Calculated properties

Ru3Ni [Imm2, orthorhombic]
functional: HSE03
transverse sound velocity v_t of the polycrystalline aggregate: 3.568 km/s
elastic Debye temperature θ_D: 508.9 K

Be2Cd2Se3Te [C2, monoclinic]
functional: GLLB-SC
electron effective mass: 0.18 mₑ

InAl4Sb4As [I-4, tetragonal]
functional: HSE06
atomic volume: 28.9 Å³/atom

copper aluminium disulphide [P42/m, tetragonal]
functional: HSE06
average nearest-neighbor distance: 2.192 Å